Computed values

crystal  symmetry  method  average Zn Bader charge [e]  average Al Bader charge [e]  average S Bader charge [e]
rhombohedral Al2S6Zn3  No. 146  DFT (r2SCAN)  0.96  2.35  -1.26